We ran DFT (r2SCAN) on Fe_Ni⁰ in inverse spinel diiron nickel tetraoxide (Imma) (28-atom cell, from the pure elements) and found that its energy of formation is -0.68 eV.

When Tl substituting for In in Ti5In2 (C2/m) (1 in 8) is calculated with MACE-MPA-0 (machine-learned potential), the ΔE_sub is 0.55 eV.

When the (100) surface of Ga3Al2P5 (Imm2) (7.7 Å film) is calculated with PBEsol+D3(BJ), the ionization energy is 5.52 eV.

When the (101) face of tetragonal Co₅InAl₄ (P4/mmm) (11.1 Å film) is calculated with DFT (r2SCAN), the E_vac − E_F is 3.88 eV.

When orthorhombic Ca₂Pt₃CuAs₄ (C222) is calculated with optPBE-vdW, the density of states within about 0.4 eV of the Fermi energy is 0.353 states/eV per atom.

When the (112̄0) face of rhombohedral Ti₂GeN (R3̄m) (6.0 Å film) is calculated with DFT (r2SCAN), the average distance from each atom to its closest neighbor is 2.179 Å, the slab thickness d between the centres of the outermost atoms is 4.665 Å and the smallest interatomic separation is 1.988 Å.

When the (10-10) surface of Sc4RhPd2Au (R-3m) (6.7 Å film) is calculated with hybrid DFT (HSE06) (remark: doubtful: it includes the strain energy of another functional's geometry), the E_surf is 1.45 J m-2.

We ran DFT (PBEsol) on the (100) face of monoclinic Rb₂CaSn₂Se₄ (C2/m) (7.7 Å film) and found that its computed band gap is 1.39 eV.

We ran DFT (PBEsol) on a (100) film of MoCo2Pt (about 7 Å thick, with Ir for the outermost Co) and found that its E_vac − E_F is 5.24 eV.

We ran DFT (PBEsol) on tetragonal Ti₂TaCo₃ (P4/mmm) and found that its density of states within about 0.2 eV of the Fermi energy is 0.942 states/eV per atom, its shear modulus (VRH average) is 63.52 GPa, its Young's modulus (Voigt–Reuss–Hill average) is 173.5 GPa, its stiffness matrix element C11 is 281.5 GPa, its stiffness matrix element C12 is 198.6 GPa and its stiffness matrix element C13 is 162.5 GPa.

We ran DD-r2SCANH on Ta_Cu in 3R-copper aluminum dioxide (11.1% Ta) (remark: doubtful) and found that its computed largest gap near E_F is 1.473 eV.

We ran DFT (PBEsol) on tetragonal LaMn₂GeSi (I4mm) and found that its stiffness matrix element C13 is 82.93 GPa, its stiffness matrix element C33 is 151.7 GPa, its stiffness matrix element C44 is 87.64 GPa, its maximum local spin moment is 1.878 Bohr magnetons, its Poisson's ratio (Voigt–Reuss–Hill average) is 0.263 and its polycrystalline longitudinal elastic wave velocity v_l is 5.426 km/s.

We ran DFT-LDA on Se_O (site 4 of 4) in monoclinic strontium dialuminate (C2/c) (1 in 14) and found that its computed largest gap near E_F is 3.099 eV and its computed electronic gap between occupied and empty levels is 3.099 eV. Experimentally, SrAl4O7 (C2/c) has an optical gap of 5.11 eV (powder, doped with 15% Dy3+, combustion synthesis, UV absorption).

When tetragonal Mg₄ZrZn₅ (P4/mmm) is calculated with DFT (PBEsol), the lowest optical phonon frequency at Γ (imaginary shown as negative) is 63.28 1/cm.

We ran rev-vdW-DF2 on the (100) face of tetragonal Ba₂Y₂Bi₂S (I4/mmm) (10.3 Å film) (remark: doubtful: it includes the strain energy of another functional's geometry) and found that its E_surf is 0.66 J m-2.

When V_Bi⁰ in tetragonal SmBi₂O₄Br (P4/mmm) (32-atom cell) is calculated with DFT (PBEsol), the density of states within about 0.4 eV of the Fermi energy is 0.704 states/eV per atom, the spin polarisation near the Fermi level is 92.80 %, the net spin magnetization integrated over the cell is 17 Bohr magnetons and the maximum local spin moment is 4.690 Bohr magnetons.

When Cu2SbPS6 (Cm) is calculated with hybrid DFT (HSE06), the computed band gap is 1.54 eV.

When the (11-20) surface of Ga2Al2BAs5 (R3m) (5.8 Å film) is calculated with hybrid DFT (HSE06), the computed band gap is 0.53 eV.

We ran DFT (PBEsol) on the (010) face of orthorhombic LaYCo₂ (Amm2) (10.0 Å film) and found that its density of states within about 0.2 eV of the Fermi energy is 1.055 states/eV per atom.

When a neutral Sr vacancy in Sr2CoCuP2 (P-6m2) (24-atom cell, from the pure elements) is calculated with r2SCAN+rVV10 (remark: doubtful), the energy of formation is 2.71 eV.

We ran hybrid DFT (HSE06) on the (112̄0) face of trigonal LaAu₂ZnAl₂ (P3̄m1) (6.6 Å film) and found that its computed band gap is 0.00 eV.

We ran DSH on trigonal B₃P₂As (P3m1) and found that its computed largest gap near E_F is 1.788 eV and its computed electronic gap between occupied and empty levels is 1.788 eV.

We ran r2SCAN+rVV10 on In_V (6-fold site) in trigonal Mo₂V₂STe₇ (P3m1) (1 in 6) and found that its density of states within about 0.4 eV of the Fermi energy is 0.472 states/eV per atom, its spin polarisation near the Fermi level is 29.72 %, its net spin magnetization integrated over the cell is 7.448 Bohr magnetons and its maximum local spin moment is 1.969 Bohr magnetons.

When the (110) face of tetragonal Au₈Sb (I4/mmm) (12.6 Å film) is calculated with DFT (r2SCAN), the density of states within about 0.2 eV of the Fermi energy is 0.369 states/eV per atom.